With r²SCAN, we obtain for the (011) surface of Ba2ZnS3 (Pnma) a surface energy γ of 0.5 J/m².

Calculations on the (001) face of In4GeS3 (I4/mmm, no. 139) with r²SCAN yield a surface energy γ of 0.3 J/m².

With r2SCAN+rVV10, we obtain for the (101) surface of Li2MgSnSe4 (P21) a surface energy γ of 0.4 J/m².

With r2SCAN+rVV10, we obtain for the (101) face of Tl2CuVSe4 (P2/c, no. 13) a surface energy γ of 0.3 J/m².

With r2SCAN+rVV10, we obtain for the (0001) face of Tl2O (P-3m1, no. 164) a surface energy γ of 0.2 J/m².

With r²SCAN, we obtain for the (120) face of LiSiB6 (Cmce, no. 64) a surface energy γ of 2.6 J/m².

With r2SCAN+rVV10, we obtain for the (01-18) face of γ-InSe (remark: may be polar) a surface energy γ of 0.5 J/m².

Calculations on the (210) face of orthorhombic ZnGeN2 with r²SCAN yield a surface energy γ of 1.9 J/m².

With r²SCAN, we obtain for the (001) face of Ag7MgBeAl7Te16 (P2, no. 3) (remark: may be polar) a surface energy γ of 0.4 J/m².

With r²SCAN, we obtain for the (100) face of OsSbP (P21/c, no. 14) a surface energy γ of 1.3 J/m².

Calculations on the (100) face of ordered Cu3Ta0.2Nb0.8S4 (P-4, no. 81) with r²SCAN yield a surface energy γ of 0.8 J/m².

Calculations on the (10-14) face of MgVO2 (R-3m, no. 166) with r2SCAN+U+rVV10 yield a surface energy γ of 1.5 J/m².